First-principles data

Task: estimate the RPBE result for S substituting for Al at the Σ5 (310)[001] symmetric tilt grain boundary in CsCl-type RhAl (one solute atom per 0.84 nm²) (remark: not checked against measurements).
Answer: solute binding energy at the most stable site relative to a substitutional site in bulk RhAl, negative if bound -1.67 eV